1. TiV5Sn2 in P-4m2, neutral Sn vacancy, 32-atom cell, from the pure elements: HSE06 (remark: doubtful: it includes the strain energy of another functional's geometry) formation energy E_f 3.42 eV
2. Au5CuBi4, (110)-oriented film, ~12 Å thick, outermost Bi replaced by As: PBEsol ⟨d_NN⟩ 2.620 Å, height difference Δz between the highest and lowest atoms 9.891 Å, distance from a substituted site to the nearest host atom in the film 2.494 Å
3. tetragonal Hf2VPt(110) in P4/mmm, 6.9 Å thin film: vdW-DF2 magnetic moment 0.48 μ_B/atom
4. Ca4RhPd3 in P4/mmm, neutral Pd vacancy (site 1 of 3), 32-atom cell: r2SCAN near-Fermi-level density of states (DOS, window half-width ≈ 0.4 eV) 0.356 states/eV per atom
5. tetragonal Pt4Ni5 in I4/mmm: EAM (force field) average volume per atom 12.3 Å³ per atom
6. orthorhombic ordered Cd0.5Zn0.5S0.25Te0.75 in Amm2: PBEsol+D3(BJ) computed largest gap near E_F 0.278 eV, computed gap between the highest occupied and lowest unoccupied levels 0.278 eV
7. cubic FrAt (francium astatide) in Pm-3m, I_{At} defect, substituted fraction x = 1/16: HSE06 cell length a 4.796 Å, average distance from the impurity site to the 8 nearest atoms 4.128 Å, ΔV/V (per-atom volumes) -0.516 %
8. NiSn in P6/mmm, (10-11) surface, 11.4 Å film: HSE06 (remark: doubtful: it includes the strain energy of another functional's geometry) surface energy σ 1.24 J m-2
9. Sc3Au2CuZn3 in P-62m: PBEsol average volume per atom 17.0 Å³ per atom
10. ZrSe2I2, Hf_{Zr} defect in a sheet, 25% Hf substitution: LDA electron affinity 4.70 eV
11. orthorhombic Al2GaPAs2(010) in Imm2, 17.8 Å thin film: HSE06@PBE computed E_g 1.68 eV
12. Pb3S2Se in C2/c, (010) surface, 12.7 Å film: GAM electron affinity 3.31 eV